First-principles data

Ce-substituted In<sub>2</sub>O<sub>3</sub> (Ia-3, 6.25% of the In sublattice, dopant concentration 1.9×10²¹ cm⁻³), uncharged dopants in a regular array, each next to 6 oxygen atoms, r2SCAN lattice as before doping, point symmetry 2 at the dopant, SOC ignored / LAK on r2SCAN geometries (remark: not checked against measurements; another form is close in energy, and other methods may prefer it; dopant states pin the Fermi level, so the carrier count is an estimate) / mean energy of the lowest majority-spin Ce f level in the conduction band (above the valence band edge) 3.06 eV / bottom of the lowest majority-spin Ce f level in the conduction band (above the valence band edge) 3.05 eV / top of the lowest majority-spin Ce f level in the conduction band (above the valence band edge) 3.07 eV / filling of the lowest majority-spin Ce f level in the conduction band 70 % / share on Ce of the lowest majority-spin Ce f level in the conduction band 98 %